Computed values

compound	symmetry	case	method	remark	volume [Å3/atom]
C16H4F6P2Se2	P-1	at 3 GPa	HSE06+D3	-	11.3
Hf4TiBN4	I4/m	-	DFT (PBEsol)	-	11.4
MnH2	I4/mmm	under an applied pressure of 15 GPa	rVV10	not the ground state	5.2
Sr10N4SeS3	P1	-3% biaxial strain in the (010) plane	r²SCAN+D3(BJ)	-	24.0